formula	space group	system	functional	remark	result
Mo₂B(001) (I4/mcm)/SnO(001) (P4/nmm) interface	-	-	r2SCAN+rVV10 with HSE06 band edges	this method failed a lab check: a barrier's change between two metals on one substrate	electron barrier -0.305 eV; hole barrier 0.548 eV
Fe(110) (Im-3m)/Cr(110) (Im-3m)	-	-	r2SCAN+rVV10	-	work of separation 5.21 J/m²; shortest distance across 2.51 Å; contact potential -0.0906 eV
β-Al0.5Ga1.5O3/β-Al0.5In0.25Ga1.25O3 on β-Ga2O3(010)	-	-	a dielectric-dependent hybrid+SOC	-	electron barrier from the first layer into the second -0.234 eV; theoretical first layer's gap 5.44 eV; theoretical second layer's gap 5.17 eV
YSi₂(101) (I4₁/amd)/Cu₂ZnGeS₄(110) (I-42m)	-	-	r2SCAN+rVV10	this method failed a lab check: work of separation	work of separation 1.83 J/m²
InGaN₂(010) (Pmc2₁) [wurtzite (10-10)]/CaO(100) (Fm-3m) interface	-	-	r2SCAN+rVV10 with HSE06 band edges	-	valence offset (film less substrate) 0.971 eV; conduction offset (film less substrate) -2.75 eV
ZnAl₂Te₄(100) (I-4)/KYS₂(10-14) (R-3m)	-	-	r2SCAN+rVV10	-	work of separation 0.204 J/m²; shortest distance across 3.51 Å; interface dipole 0.135 eV
ScAuSn(110) (F-43m)/SnO₂(100) (P4₂/mnm)	-	-	r2SCAN+rVV10	-	work of separation 2.21 J/m²; shortest distance across 1.97 Å; interface dipole -1.45 eV
YOF(0001) (R-3m)/BN(110) (F-43m)	-	-	r2SCAN+rVV10	-	work of separation 0.294 J/m²; shortest distance across 2.77 Å; interface dipole -0.0662 eV
ScSb(100) (Fm-3m)/ThOSe(001) (P4/nmm) interface, lattice match 2	-	-	r2SCAN+rVV10 with HSE06 band edges	this method failed a lab check: a barrier's change between two metals on one substrate	electron barrier -0.0955 eV; hole barrier 1.41 eV
PrRh₂Si₂ (praseodymium rhodium silicide)	I4/mmm	-	r2SCAN meta-GGA	4f moments left out	net moment 0.00 μB per atom
P42/mnm MoO2(100) on F-43m BeS(110)	-	-	r2SCAN+rVV10	-	shortest distance across 1.55 Å; interface dipole -0.107 eV
SrTiO₃(100) (Pm-3m)/Cu₂ZnSnS₄(001) (I-4) interface, lattice match 2	-	-	r2SCAN+rVV10 with HSE06 band edges	-	valence offset (film less substrate) -1.91 eV; conduction offset (film less substrate) 0.0997 eV
I-42d CdSiAs2(110) on I4/mcm AgAuF4(110)	-	-	r2SCAN+rVV10	-	work of separation 1.82 J/m²; shortest distance across 1.60 Å; interface dipole -0.383 eV
MoN(10-11) (P6₃mc)/WC(10-11) (P-6m2), lattice match 4	-	-	r2SCAN+rVV10	-	work of separation 4.62 J/m²; shortest distance across 2.14 Å; contact potential -0.351 eV
SiO₂/HfO₂ (amorphous, oxide dipole layer with Nd/W = 75/25)	-	-	r2SCAN meta-GGA	a learned potential made the glass	threshold shift -0.335 V; added thickness 3.12 Å; energy per cation from its crystalline oxide -0.352 eV
MgH₂(100) (P4₂/mnm)/Ag₂SiS₃(001) (P2₁/c) interface	-	-	r2SCAN+rVV10 with HSE06 band edges	-	valence offset (film less substrate) -1.34 eV; conduction offset (film less substrate) 1.03 eV
Ir(110) (Fm-3m)/ZrGeTe₄(010) (Cmc2₁)	-	-	r2SCAN+rVV10	this method failed a lab check: work of separation	work of separation 2.19 J/m²
Fe-Ir compound Fe₅Ir₃	Cmmm	compare: elements	DFT-LDA	-	volume in LDA 11.35 Å³ per atom; formation energy in LDA 0.010 eV per atom; largest moment on an atom in LDA 0.70 μB
Sb₂S₃(100) (Pnma)/K₂PdCl₆(110) (Fm-3m)	-	-	r2SCAN+rVV10	-	work of separation 0.159 J/m²; shortest distance across 2.97 Å; interface dipole -0.674 eV
LiAlSi(110) (F-43m)/HfSiO₄(100) (I4₁/amd)	-	-	r2SCAN+rVV10	-	work of separation 1.15 J/m²; shortest distance across 1.97 Å; interface dipole 0.105 eV
Au(100) (Fm-3m)/GeS(100) (Pnma), lattice match 2	-	-	r2SCAN+rVV10	-	shortest distance across 2.51 Å; interface dipole 0.847 eV
Pnma Ca2Ge(100) on P-3m1 CaMg2As2(0001)	-	-	r2SCAN+rVV10	-	work of separation 0.969 J/m²; shortest distance across 2.58 Å; interface dipole -0.283 eV
LaAlO₃(110) (Pm-3m)/TiO₂(110) (P4₂/mnm) interface	-	-	r2SCAN+rVV10 with HSE06 band edges	-	valence offset (film less substrate) -0.127 eV; conduction offset (film less substrate) 1.37 eV
YGe(001) (Cmcm)/NiSi(011) (Pnma)	-	-	r2SCAN+rVV10	-	work of separation 2.34 J/m²; shortest distance across 2.32 Å; contact potential -1.57 eV
CaMg₂As₂(0001) (P-3m1)/AgGaTe₂(101) (I-42d) interface	-	-	r2SCAN+rVV10 with HSE06 band edges	-	valence offset (film less substrate) 0.191 eV; conduction offset (film less substrate) 0.974 eV
HfO₂(110) (Pca2₁)/C(110) (Fd-3m), lattice match 2	-	-	r2SCAN+rVV10	-	shortest distance across 1.32 Å
PtCoO₂(0001) (R-3m)/Pt(111) (Fm-3m)	-	-	r2SCAN+rVV10	-	work of separation 5.24 J/m²; shortest distance across 2.78 Å; contact potential -0.460 eV
Mg(0001) (P6₃/mmc)/CaSnO₃(100) (Pnma) interface	-	-	r2SCAN+rVV10 with HSE06 band edges	this method failed a lab check: a barrier's change between two metals on one substrate	electron barrier -0.177 eV; hole barrier 4.39 eV
P63/mmc Ti2AlN(0001) on R3m InSe(0001)	-	-	r2SCAN+rVV10 with HSE06 band edges	this method failed a lab check: a barrier's change between two metals on one substrate	electron barrier 0.543 eV; hole barrier 0.580 eV
Sc2Si2O7	P21/c	partner: Ag(001), face: (0 1 0)	r2SCAN+rVV10	-	work of adhesion to Ag(001) by r2SCAN+rVV10 0.57 J/m²; wetting ratio with Ag(001) by r2SCAN+rVV10 0.22; energy of the interface with Ag(001) by r2SCAN+rVV10 1.98 J/m²
YCrO₃(001) (Pnma)/Sr₃V₂O₈(01-12) (R-3m)	-	-	r2SCAN+rVV10	-	work of separation 1.69 J/m²; shortest distance across 2.24 Å; interface dipole 1.16 eV
CrB₄(001) (Pnnm)/TiO₂(101) (P4₂/mnm) interface	-	-	r2SCAN+rVV10 with HSE06 band edges	this method failed a lab check: a barrier's change between two metals on one substrate	electron barrier 0.552 eV; hole barrier 2.82 eV